Computed values

AuK$_3$O [Pm$\bar{3}$m], temperature: 900, bands: hse06, carriers: holes, doping: 19 / phonons at Γ and the response to a field (r²SCAN) / DC dielectric constant specified in the AMSET settings: 12.3 / ħω_po: 23 meV